* zircon-type HfSiO4, chlorine interstitial: DFT (r2SCAN) (remark: the guest may have taken a host atom's site; this charge state isn't settled) distance from the Cl atom to its nearest neighbour, Hf (charge -3) 2.39 Å
* amorphous InGaZnO4 cooled from the melt at 270 K/ps, 24 Ga atoms, defect-free, quenched sample 5: r2SCAN with semicore states (remark: such values missed their lab check; a learned potential made the glass) mean size of the quadrupole coupling C_Q of ⁷¹Ga (over all) 20.8 MHz, mean size of the quadrupole coupling C_Q of ⁷¹Ga (over the 16 bonded to 4 O) 20.0 MHz, mean size of the quadrupole coupling C_Q of ⁷¹Ga (over the 8 bonded to 5 O) 22.3 MHz
* clean Ru(0001), HfCl4 adsorbed on a full inhibitor layer of benzaldehyde (bound by benzaldehyde → C7H5O* + ½ H2; 2.5 per nm²), less one molecule per cell,, 1.57 nm² cell: r2SCAN+rVV10 (remark: not checked against measurements) molecular adsorption energy (negative if bound) -1.63 eV
* antiparallel bilayer of SnS2 on ZrS2 in AbC CbA stacking, sites lettered from the bottom, anions in capitals, strained to a common lattice: optB86b-vdW (remark: not checked against measurements) electrostatic potential step (vacuum above minus below) 98.4 mV
* vacuum-separated ZrO2 (-111) slab containing 10 cation layers and constructed from the monoclinic structure (space group P21/c), bare: one-shot HSE06 on r2SCAN+rVV10 orbitals and geometries (remark: not checked against measurements) surface energy (mean of both faces) 1.04 J/m², energy relative to the bulk monoclinic (P21/c) phase 143.8 meV per cation
* amorphous SiO2 (densified), one Cl2 molecule: transition-state theory on PBE0-D3(BJ) on r2SCAN+rVV10 geometries (remark: not checked against measurements; the glass is a bond-switching model; for the intact gas, which may also react with the glass; uncertain by an order of magnitude or more; a real film may be far more permeable; in some cells a lower path may be missing) log10 of the permeability in mol/(m s Pa) (dilute gas, 25 °C, median over 5 cells) -73.4, log10 of the permeability in mol/(m s Pa) (dilute gas, 200 °C, median over 5 cells) -52.4, log10 of the permeability in mol/(m s Pa) (dilute gas, 400 °C, median over 5 cells) -41.7, log10 of the permeability in mol/(m s Pa) (dilute gas, 900 °C, median over 5 cells) -30.8
* surface-hydroxylated m-HfO2(-111) (2.3 OH_t and 2.3 OH_br per nm²), C atom (bonded to 2 H and 2 C) of intact adsorbed Si(nPr)Cl3, coverage 0.76 per nm²: r2SCAN+rVV10 (remark: at best metastable, as a reacted form is lower) shortest bond length C-H 1.09 Å, longest bond length C-H 1.10 Å, shortest bond length C-C 1.52 Å, longest bond length C-C 1.54 Å, height above the adsorbate-free surface's top heavy atom 3.1 Å
* reaction Rh(acac)3* → Rh(acac)2* + acac* on Si-terminated MnP-type RhSi(011) (axes b < a < c), acac: acetylacetonate: r2SCAN+rVV10//rev-vdW-DF2 (remark: the same calculation in rev-vdW-DF2 missed its lab check; the path may rise further; only an estimate, as no saddle converged) activation barrier from the adsorbed reactant 0.57 eV, energy of the transition state relative to the gas-phase reactant -1.53 eV
* the gas-phase dissociative ionization e⁻ + PtO → Pt⁺ + O + 2 e⁻: PBE0-D3(BJ)//ωB97X-D3(BJ) (remark: not checked against measurements; includes a large, rough spin-orbit shift) thermochemical threshold energy at 0 K 12.90 eV
* rutile (TiO2), titanium-site vacancy, charge 0, spin 1, about C1 symmetry, nucleus: Ti with 6 O at 1.80 to 2.06 Å, 4.04 Å from the atom with the most spin: hybrid DFT (HSE06) (remark: the state is in doubt) principal ⁴⁷Ti hyperfine value (smallest in size) -0.23 MHz, principal ⁴⁷Ti hyperfine value (middle in size) -0.24 MHz, principal ⁴⁷Ti hyperfine value (largest in size) -0.55 MHz, core-polarization part of the isotropic ⁴⁷Ti hyperfine coupling 0.01 MHz
* WO2F2_ads on tungsten (110): r2SCAN+rVV10//rev-vdW-DF2 (remark: the same calculation in rev-vdW-DF2 missed its lab check) adsorption energy (negative if bound) -4.34 eV, formation energy (against W(s), HF(g), H2O(g) and H2(g)) -4.89 eV
* zinc-blende GaAs (space group F-43m), As on Ga's site next to N on As's site, charge 0: DFT (r2SCAN) (remark: such values missed their lab check, which had only other elements; one k-point can split like atoms by about 0.3 eV) initial-state Ga 2p binding-energy shift from the perfect crystal (mean over 3 atoms 2.6 Å from the defect's centre) -0.21 eV
* fcc Ir(111) / one sheet of 2H-MoS2 / fcc Ir(111) junction, listed from the bottom up, matched at 4:3:4 surface cells, strained by up to 0.7%, each crystal's close-packed rows turned from the last one's by 30° then 30°, the two leads aligned, taking the sheet's zigzag rows: r2SCAN+rVV10 (remark: an idealized interface) interlayer spacing (between the lower Ir and the 2H-MoS2) 2.28 Å, shortest Ir-S distance (between the lower Ir and the 2H-MoS2) 2.36 Å, shortest Ir-Mo distance (between the lower Ir and the 2H-MoS2) 3.87 Å
* an O vacancy with added H near the interface of amorphous SiO2 on amorphous InGaZnO4 (model 2), 0.5 Å into the amorphous InGaZnO4 from interface 1: DFT (r2SCAN) (remark: one site in one model; includes a wider rearrangement of the stack; not checked against measurements) binding energy (positive if bound) relative to a free H atom (charge +1 before and after) 3.46 eV
* the reaction MoCp2* → Mo(cyclo[CCHCHCHCH])(Cp)* + H* on Mo(111): harmonic transition-state theory on rev-vdW-DF2 (remark: this method missed its lab check on barriers) log10 of the forward rate constant in s⁻¹ (200 °C) 7.2, log10 of the forward rate constant in s⁻¹ (300 °C) 8.3, log10 of the forward rate constant in s⁻¹ (400 °C) 9.1, log10 of the backward rate constant in s⁻¹ (300 °C, per site at unit coverages) 5.8
* non-crystalline CaMgSi2O6, reaction Si-O + H2O → Si-OH + H-O of one molecule with one Si-O bond, at one 1.7 Å bond picked for a low transition state, with the attacked Si bonded to 5 O, and the leaving O to 2 Si at an angle of 126° to the bond: rev-vdW-DF2 on r2SCAN+rVV10 geometries (remark: the same calculation in r2SCAN+rVV10 missed its lab check on reaction energies; a learned potential made the glass; other bonds change too; the search is unsure in glasses with a metal) reaction energy (from the free gas and the empty glass, negative if favourable) -0.69 eV